Computed values

| Compound | Space group | Case | Method | Remark | Result |
|---|---|---|---|---|---|
| TiCl4⁻ + PH3 channel of dissociative attachment to TiCl4(PH3) in the gas phase | - | - | CCSD(T)//ωB97X-D3(BJ) | not checked against measurements; some of this molecule's thresholds have a large triples correction | thermodynamic threshold energy at 0 K -2.58 eV |
| protonolysis reaction MoH3Cl2(g) + H2(g) → MoH4Cl(g) + HCl(g) | - | - | collision-limit rate theory on ωB97M-V//ωB97X-D3(BJ) | this method missed its lab check on rates; no saddle was found, and the real rate may be far lower | log10 of an upper limit on the reaction probability per collision at 100 °C in the high-pressure limit -18.8; log10 of an upper limit on the reaction probability per collision at 200 °C in the high-pressure limit -14.6; log10 of an upper limit on the reaction probability per collision at 300 °C in the high-pressure limit -12.0; log10 of an upper limit on the reaction probability per collision at 400 °C in the high-pressure limit -10.1 |
| fluorinated rutile SnO2 (110) facet with 9.3 × 10¹⁴ F atoms/cm² | - | top Sn atom (originally bonded to 5 O and 1 F) carrying 1 Me2amd (the surface has 1 F fewer; Me2amd = N,N'-dimethylacetamidinate), lateral cell area of 1.29 nm² | r2SCAN+rVV10 | sensitive to the slab's thickness | Bader charge of the Sn atom 2.55 e; total Bader charge of the ligands -0.28 e; displacement of the Sn atom toward the vacuum -0.02 Å; length of the shortest bond between Sn and a surface atom 2.06 Å; no. of Sn-surface bonds left 5 |
| diamond (C) | - | W on a lattice site, charge 0, spin 1, about Td symmetry, nucleus: C with 4 C at 1.53 to 1.55 Å, 4.38 Å from the atom with the most spin, mean of 12 alike | r2SCAN on HSE06 geometries | in a test radical the isotropic part was over 25% off the all-electron value | ¹³C isotropic hyperfine parameter a_iso 1.06 MHz; ¹³C anisotropic hyperfine parameter b (A∥ = a + 2b) 0.22 MHz |
| hexagonal TaN | P-62m, hexagonal | Fe diffusing by the vacancy mechanism, Ta sublattice, paired with V_Ta, rich limits at the elemental references or the onset of spontaneous vacancy formation, other compounds not considered | PBEsol on r2SCAN geometries | the same calculation in r2SCAN missed its lab check; may not be converged with the cell's size; diffusion in real samples may be far faster | Ea for diffusion, equilibrium cv, Ta-rich 6.81 eV; Ea for diffusion, equilibrium cv, N-rich 4.12 eV |
| Si-O bond cleavage in Si(OH)3-OH by HF2⁻ in aqueous solution | - | 4 added explicit waters, c(etchant) = 1 mol/L, associative path instead of the lowest path located | ωB97M-V/C-PCM//B3LYP-D4 | this method missed its lab check | Gibbs energy of activation at 25 °C taken as the largest increase from the reactants or any preceding minimum 52.7 kJ/mol |
| CoCp(CO)2 adsorbed on a free monolayer of WS2 | - | coverage 0.72 per nm², intact | HSE06-D3//r2SCAN+rVV10 | not checked against measurements | energy of adsorption, negative when adsorption is favorable -0.75 eV |
| amorphous In-Ga-Zn oxide (In:Ga:Zn = 2:1:2) | - | O atom (bonded to 2 In and 1 Zn; 3.89 Å from the defect) at two interstitial H from a split H2 (charge 0; as one H on metal and a hydroxyl; the metals nearest to either H are In at 1.9 Å, Zn at 2.4 Å, Zn at 2.4 Å, Zn at 2.5 Å and Zn at 2.5 Å) | LAK on r2SCAN geometries | such values missed their lab check; a learned potential made the glass | ¹⁷O quadrupolar coupling constant C_Q -4.11 MHz |
| near-interface Si vacancy in Si2N2O/Si(001) | - | 0.9 Å into the Si from interface 2, at a site bonded to 1 N + 1 O + 2 Si | HISS | one site in one model; includes a wider rearrangement of the stack; the carrier is trapped on other atoms nearby; a broken-symmetry spin state; the same calculation in HSE06 missed its lab check | U_eff = E(q+1) + E(q−1) − 2E(q) at q = -1 0.62 eV |
| alpha-Ga2O3 | R-3c | As on O's site, charge +5, As relaxed off the site, like an interstitial beside a vacancy | hybrid DFT (HSE06) | rough, as a distortion around the defect is nearly unstable | minimum principal value of the onsite force-constant tensor Φii of the arsenic atom 14.8 eV/Å²; on-site force constant of As along the intermediate principal axis 25.5 eV/Å²; largest eigenvalue of the on-site force-constant matrix of As 34.2 eV/Å² |
| Si vacancy near the SiO2/4H-SiC(1-100) interface | - | 3-C, 1-O bonded site in 4H-SiC, 1.1 Å from interface 2 | hybrid DFT (HSE06) | one site in one model; one charge is only metastable; includes a wider rearrangement of the stack; its rebonding leaves an atom further out short of a bond; not converged with the cell's size; this method missed its lab check | fixed-geometry -3 → -4 level above the valence-band edge of 4H-SiC 4.25 eV; Franck-Condon shift in the final state of the -3 → -4 charge transition 0.36 eV; fixed-geometry -4 → -3 level above the valence-band edge of 4H-SiC 3.53 eV; Franck-Condon shift in the final state of the -4 → -3 charge transition 0.35 eV; mass-weighted distortion ΔQ (-3/-4) 0.7 amu^½ Å |
| fluorinated MgO(111), with 13.1 F per nm² | - | reaction Mg* + 2 F* + SiCl4(g) → Mg vacancy + MgFCl(g) + SiFCl3(g) at a top Mg atom (originally bonded to 3 O and 3 F), lateral cell area of 1.22 nm² | r2SCAN+rVV10 | this method missed its lab check on which materials etch | overall reaction energy per atom removed 6.40 eV |
| amorphous SiO2 on amorphous InGaZnO4 (model 2) | - | O atom (bonded to 1 Ga at 1.93 Å, 1 Zn at 2.07 Å and 2 In at 2.14 to 2.31 Å; 3.2 Å from the defect's centre; 3.2 Å into the amorphous InGaZnO4 from the interface) at an O vacancy with added Cl (charge +1; 6.4 Å into the amorphous InGaZnO4 from the interface) in a stack | PBEsol ΔSCF on HSE06 geometries | atoms' shifts narrowly missed their lab check; one small model of the interface; includes a wider rearrangement of the stack | O 1s core-level shift (CLS) referenced to the same atom in the defect-free cell 1.04 eV; initial-state contribution to the O 1s core-level shift relative to the same atom without the defect 1.11 eV; core-hole screening contribution to the O 1s shift with respect to the same atom in the absence of the defect -0.07 eV |
| fluorinated m-HfO2(-111), F areal density 18.3 × 10¹⁴ cm⁻² | - | reaction Hf* + 4 F* + 3 SiBr4(g) → Hf vacancy + HfFBr3(g) + 3 SiFBr3(g) at a top Hf atom (originally bonded to 6 F; already out on the surface, 6.3 Å from its lattice site), rebuilt surface, 1.31 nm² simulation cell | RPBE//r2SCAN+rVV10 | r2SCAN+rVV10 missed its lab check on which materials etch; the surface has many rebuilt forms, and lower ones may exist; the surface is metastable, as it has a lower form | overall reaction energy per atom removed 0.22 eV |
| slab of Ge(110) whose top-layer atoms are each capped with one H | - | etch step (*Ge)(*GeH)2GeH + CF2(g) → (*Ge)(*GeH)GeH-CF2-*GeH (CF2 inserting into the Ge-Ge chain bond), periodic slab with a lateral area of 1.36 nm² | r2SCAN+rVV10 | - | zero-point energy term ΔZPE in the reaction barrier from the adsorbed state 0.03 eV; zero-point energy correction to the TS energy with respect to the isolated reactants 0.05 eV; zero-point contribution to the adsorption energy of the reactant 0.02 eV; change in zero-point energy from the separated reactants to the product 0.11 eV |
| bare CoSi2(111) slab whose topmost trilayer is Si–Co–Si | - | C atom (bonded to 3 H and N) of intact adsorbed HNEtMe, coverage 0.91 × 10¹⁴ cm⁻² | RPBE ΔSCF on r2SCAN+rVV10 geometries | its lab check passed, but had no case like this | C 1s core-level binding energy relative to EF (calibrated against one experimental peak) 286.02 eV |